{"formula": "FeRh2Pt(100) surface", "sg": "I-4m2, #119", "case": "t_film = 5.7 Å", "xc": "r²SCAN", "surface energy γ [J m⁻²]": 2.4}
{"formula": "BaSrCdPBi", "sg": "Cmc21, #36", "xc": "HSE", "computed energy band gap [eV]": 0.6}
{"formula": "MnZn3Te4", "sg": "P-42m, #111", "case": "Cu substitutional on Zn (site 2 of 2), site fraction 1/12", "xc": "r²SCAN", "remark": "doubtful", "net spin magnetisation per cell [μ_B]": 0.407, "largest local magnetic moment (spin contribution) [μ_B]": 4.453}
{"formula": "RuFeIr4", "sg": "Pmmm, #47", "case": "neutral Ir-site vacancy (next to 1 Fe, 7 Ir and 4 Ru), 36-atom simulation cell", "xc": "GGA-PBEsol", "remark": "doubtful", "net spin magnetisation per cell [μ_B]": 12.19}
{"formula": "MgMoFe4", "sg": "F-43m", "case": "neutral Mg vacancy, 24-atom cell", "xc": "PBEsol+DMFT", "maximum PM-phase persistent d-shell moment [μ_B]": 1.248, "highest instantaneous on-site magnetic moment of the d electrons [μ_B]": 2.136}
{"formula": "WFePt2", "sg": "P4/mmm, #123", "xc": "GGA-PBEsol", "remark": "without LO-TO splitting", "top zone-centre optical mode [1/cm]": 245}
{"formula": "FePt4Zn", "sg": "P4/mmm, #123", "xc": "GGA-PBEsol", "net magnetization [μB per atom]": 0.6}
{"formula": "BaMn2Ge2(100) surface", "sg": "I4/mmm, #139", "case": "t_film = 8.1 Å", "xc": "GGA-PBEsol", "computed energy band gap [eV]": 0.0}
{"formula": "Ti2ZnN", "sg": "P63/mmc, #194", "case": "Hg substitutional on Zn, 25% Hg doping", "xc": "HSE", "density of states within about 0.4 eV of the Fermi energy [states/eV per atom]": 0.335}
{"formula": "AgPd5Al9", "sg": "R3, #146", "xc": "HSE03+SOC", "computed energy band gap [eV]": 0.0}
{"formula": "VSn2Se6", "sg": "R-3", "case": "sheet, 1 layer", "xc": "r2SCAN+D3(BJ)", "energy of cleavage [J m⁻²]": 0.3}
{"formula": "Cd4SSe2Te(100) surface", "sg": "I-42m, #121", "case": "t_film = 9.2 Å", "xc": "PET-OMAD-S (machine-learned potential)", "remark": "doubtful: the cell's symmetry or starting geometry may have kept it from a lower structure", "surface energy γ [J m⁻²]": 0.7}
{"formula": "Pb3CdSSe3", "sg": "P1, #1", "xc": "r²SCAN", "a-axis length [Å]": 4.255, "b lattice parameter [Å]": 7.334, "c [Å]": 7.385}
{"formula": "ZrTaRu", "case": "thin film exposing the (110) face, thickness ≈ 11 Å, Co substituted for the outermost Ru", "xc": "GGA-PBEsol", "WF [eV]": 3.9}
{"formula": "beta-beryllia", "case": "Ge substitutional on Be, site fraction 1/16", "xc": "r²SCAN", "a-axis length [Å]": 4.719, "c [Å]": 2.710, "mean distance between the dopant and its 4 nearest neighbours [Å]": 2.028, "relative change in mean atomic volume [%]": 5.543}
{"formula": "CaLaPdAu(110) surface", "sg": "F-43m, #216", "case": "t_film = 10.2 Å", "xc": "r2SCAN+SOC", "WF [eV]": 2.7}